Simulation summary

tetragonal Cu2HgSnTe4 (#82)
functional: HSE12s
calculated smallest direct gap: 0.407 eV

cubic Cr3Ni (#223), (001) in-plane biaxial strain of +1%
functional: PBEsol
reflectance at 589 nm: 71.10 %
refractive index at 589 nm: 3.330
extinction coefficient at 589 nm: 5.229
refractive index at 193 nm: 0.966
extinction coefficient at 193 nm: 2.252

monoclinic LaIn2BiSe4 (#10)
functional: r²SCAN
volume: 30.6 Å³ per atom

tetragonal LaAg2BiO2Se2 (#99)
functional: PBEsol
shear modulus (Hill average): 31.68 GPa
Young's modulus (Hill average): 83.79 GPa
elastic constant C11: 143.3 GPa
elastic constant C12: 65.28 GPa
elastic constant C13: 55.39 GPa